Calculated properties

Task: estimate the DFT (r2SCAN) result for CdInPS [Pmn21, orthorhombic] (temperature: 300).
Answer: r2SCAN Boltzmann-transport lattice thermal conductivity κl along the best-conducting direction at 300 K 16.42 W/(m·K), mean κ_lat at 300 K with no phonon–isotope scattering (r2SCAN phonon BTE) 14.95 W/(m·K), relative weight of four-phonon processes in the scattering of heat-conducting phonons at 300 K (r2SCAN Boltzmann transport) 24.3 %, Λ at κ_cum/κL = 0.5 (r2SCAN phonon BTE, 300 K) 209.8 nm, a-axis lattice thermal conductivity at 300 K (r2SCAN, phonon BTE) 16.42 W/(m·K) and phonon thermal conductivity along b at 300 K from r²SCAN Boltzmann transport calculations 12.94 W/(m·K)

Q: What does DFT (r2SCAN) give for liberite (Li2BeSiO4)?
A: The r2SCAN Boltzmann-transport lattice thermal conductivity κl along the best-conducting direction at 300 K is 28.26 W/(m·K).

Q: What does DFT (r2SCAN) give for akimotoite (MgSiO3) [R-3, rhombohedral]?
A: The r2SCAN Boltzmann-transport lattice thermal conductivity κl along the best-conducting direction at 300 K is 28.09 W/(m·K) and the lattice thermal conductivity enhancement on isotopic purification at 300 K (r2SCAN) is 2.04 %.

Q: What does r2SCAN+rVV10 give for MgZnSn2Sb4 [I-4, tetragonal]?
A: The r2SCAN Boltzmann-transport lattice thermal conductivity κl along the best-conducting direction at 300 K is 8.20 W/(m·K).

Q: What does DFT (r2SCAN) give for Rb2MgTe2 [Ibam, orthorhombic]?
A: The r2SCAN Boltzmann-transport lattice thermal conductivity κl along the best-conducting direction at 300 K is 1.03 W/(m·K).

Q: What does DFT (r2SCAN) give for Cd3Te2S [P3m1]?
A: The r2SCAN Boltzmann-transport lattice thermal conductivity κl along the best-conducting direction at 300 K is 3.65 W/(m·K).

Q: What does r2SCAN+rVV10 give for Hg2BeTe3 [Cc, monoclinic] (temperature: 300)?
A: The r2SCAN Boltzmann-transport lattice thermal conductivity κl along the best-conducting direction at 300 K is 0.76 W/(m·K), the mean κ_lat at 300 K with no phonon–isotope scattering (r2SCAN phonon BTE) is 0.67 W/(m·K), the relative weight of four-phonon processes in the scattering of heat-conducting phonons at 300 K (r2SCAN Boltzmann transport) is 28.0 %, the Λ at κ_cum/κL = 0.5 (r2SCAN phonon BTE, 300 K) is 46.3 nm, the a-axis lattice thermal conductivity at 300 K (r2SCAN, phonon BTE) is 0.66 W/(m·K) and the phonon thermal conductivity along b at 300 K from r²SCAN Boltzmann transport calculations is 0.61 W/(m·K).

Q: What does r2SCAN+rVV10 give for ZrMoN2 [P63/mmc, hexagonal] (temperature: 300, grain: 20) (remark: without scattering by electrons; metallic, and in good metals electrons carry most of the heat; the lattice part leaves out scattering by electrons, so may be too high)?
A: The r2SCAN Boltzmann-transport lattice thermal conductivity κl along the best-conducting direction at 300 K is 33.00 W/(m·K), the mean κ_lat at 300 K with no phonon–isotope scattering (r2SCAN phonon BTE) is 33.06 W/(m·K), the a-axis lattice thermal conductivity at 300 K (r2SCAN, phonon BTE) is 33.00 W/(m·K), the phonon thermal conductivity along b at 300 K from r²SCAN Boltzmann transport calculations is 33.00 W/(m·K) and the κL,c(300 K) from DFT (r2SCAN) + phonon BTE is 13.41 W/(m·K).

Task: estimate the DFT (r2SCAN) result for RhTiSbO6 [P312].
Answer: r2SCAN Boltzmann-transport lattice thermal conductivity κl along the best-conducting direction at 300 K 35.09 W/(m·K)

Q: What does DFT (r2SCAN) give for AgZn2BO4 [I-42m, tetragonal]?
A: The r2SCAN Boltzmann-transport lattice thermal conductivity κl along the best-conducting direction at 300 K is 7.25 W/(m·K).

Q: What does DFT (r2SCAN) give for BaMg2Cl6 [P-31m, trigonal]?
A: The r2SCAN Boltzmann-transport lattice thermal conductivity κl along the best-conducting direction at 300 K is 1.33 W/(m·K).

Q: What does DFT (r2SCAN) give for Dy2Sn2O7 [Fd-3m, cubic] (temperature: 300)?
A: The r2SCAN Boltzmann-transport lattice thermal conductivity κl along the best-conducting direction at 300 K is 3.41 W/(m·K), the mean κ_lat at 300 K with no phonon–isotope scattering (r2SCAN phonon BTE) is 3.42 W/(m·K), the relative weight of four-phonon processes in the scattering of heat-conducting phonons at 300 K (r2SCAN Boltzmann transport) is 14.9 %, the Λ at κ_cum/κL = 0.5 (r2SCAN phonon BTE, 300 K) is 38.2 nm, the a-axis lattice thermal conductivity at 300 K (r2SCAN, phonon BTE) is 3.41 W/(m·K) and the phonon thermal conductivity along b at 300 K from r²SCAN Boltzmann transport calculations is 3.41 W/(m·K).